{"compound": "Ta2V3W", "space_group": "R-3m, no. 166", "system": "-1% biaxial strain parallel to (11-20)", "method": "HISS+SOC", "DOS near EF (about ±0.2 eV) [states/eV per atom]": 0.220}
{"compound": "CdZn5S5Se", "space_group": "P3m1, no. 156", "method": "vdW-DF3-opt2", "calculated minimum direct band gap [eV]": 1.116}
{"compound": "Ga2PAs", "space_group": "P-4m2, no. 115", "method": "GW (G₀W₀@PBE)", "calculated minimum direct band gap [eV]": 1.824, "experiment": "GaP0.5As0.5 (alloy, F-43m): smallest direct gap 2.04 eV (polycrystal, 1e+17 carriers per cm³, 300 K, electroreflectance)"}
{"compound": "UFe2Si2", "space_group": "I4/mmm, no. 139", "method": "DFT-r2SCAN", "magnetization M [μB per atom]": 0.30}
{"compound": "W2Co3Ni3", "space_group": "R32, no. 155", "method": "MVS", "DOS near EF (about ±0.2 eV) [states/eV per atom]": 0.730}
{"compound": "Hg2ZnSeTe2", "space_group": "P3m1, no. 156", "system": "2 GPa", "method": "r2SCANh", "calculated energy band gap [eV]": 0.22}
{"compound": "SnTe", "space_group": "I41md", "method": "DFT-r2SCAN", "DOS near EF (about ±0.2 eV) [states/eV per atom]": 0.344, "Fermi velocity averaged over the Fermi surface [10⁵ m/s]": 3.817}
{"compound": "RuCuAl3", "space_group": "I4mm, no. 107", "method": "DFT-r2SCAN", "remark": "doubtful: two programs disagree under PBEsol", "n(193 nm)": 1.588}
{"compound": "CsTaAs2O8", "space_group": "C2/m, no. 12", "system": "-1% biaxial strain parallel to (010)", "method": "DFT-r2SCAN", "remark": "doubtful", "hole effective mass mh* harmonically averaged over directions [m_e]": 3.206}
{"compound": "Pb5S3Se2", "space_group": "Immm, no. 71", "method": "DFT-PBEsol", "mean atomic volume [Å^3/atom]": 26.8}
{"compound": "Al4CO4", "space_group": "Cmc21, no. 36", "system": "+1% biaxial strain parallel to (001)", "method": "LAK", "remark": "doubtful", "hole effective mass mh* harmonically averaged over directions [m_e]": 5.718}
{"compound": "Nb6Al2C", "space_group": "Immm, no. 71", "system": "lattice fixed to that of V6Al2C", "method": "DFT-PBEsol", "calculated energy band gap [eV]": 0.00}
{"compound": "V3NbRu2", "space_group": "P4/mmm", "method": "DFT-PBEsol", "theoretical density [g/cm³]": 8.991, "mean NN distance [Å]": 2.608, "unit-cell edge length a [Å]": 3.007, "c lattice constant [Å]": 9.148, "⟨d⟩ from the Ru site to its 14 NNs [Å]": 2.778}
{"compound": "CrS2", "system": "2D form", "method": "DFT-PBEsol", "remark": "not the ground state", "frequency of the lowest Γ-point optical mode (negative values denote imaginary frequencies) [1/cm]": 182.0}
{"compound": "Pt5Al6", "space_group": "Immm, no. 71", "method": "DFT-r2SCAN", "remark": "doubtful: the average over energy may be far from the value at the Fermi level itself, and can even change the other way", "DOS near EF (about ±0.4 eV) [states/eV per atom]": 0.294}
{"compound": "WFe2AuN", "space_group": "P4/mmm, no. 123", "method": "PBEsol+DMFT", "remark": "not the ground state", "calculated energy band gap [eV]": 0.00}